Calculated properties

Q: What does r2SCAN+rVV10 give for tetragonal Bi2RhSr (P4/nmm)?
A: The Sr-4d N(EF) per eV per Sr atom is 0.33, the Rh-4d N(EF) per eV per Rh atom is 0.60, the Bi-6s N(EF) per eV per Bi atom is 0.018 and the Bi-6p N(EF) per eV per Bi atom is 0.39.

Q: What does r2SCAN+rVV10 give for Ca4Pd3Sb8 (P-4m2)?
A: The average Bader volume of Ca is 14.2 Å^3, the average Bader volume of Pd is 21.2 Å^3 and the average Bader volume of Sb is 32.9 Å^3.

Q: What does r²SCAN give for tetragonal GaMnNa2S4 (I-4)?
A: The computed direct gap Eg^dir is 1.18 eV.

Task: estimate the r²SCAN result for orthorhombic MnRbOSe (Pmmn).
Answer: average Bader volume of Rb 27.4 Å^3, average Bader volume of Mn 11.2 Å^3, average Bader volume of O 14.7 Å^3 and average Bader volume of Se 35.3 Å^3

Q: What does r2SCAN+U give for trigonal MoCrAcO6 (P312)?
A: The mean atomic volume is 13.7 Å³/atom.

Q: What does r2SCAN+rVV10 give for UOI (C2/m)?
A: The formation energy relative to the convex hull is 77 meV/atom, the atomisation energy per atom is 5.85 eV per atom, the ρ is 7.58 g/cm³ and the formation enthalpy with spin-orbit coupling is -2.375 eV per atom.

Q: What does r²SCAN give for cubic AlMg7 (Fm-3m)?
A: The formation energy is 0.03 eV per atom.

Q: What does r2SCAN+rVV10 shifted to the HSE06 gap give for tetragonal Rb2PoBr6 (I4/m)?
A: The RI (long-wavelength limit) is 2.10, the high-frequency dielectric constant ε∞ is 4.43, the real refractive index (589 nm) is 2.24, the static electronic birefringence is 0.010, the optical birefringence at 589 nm is 0.016 and the Abbe value is 10.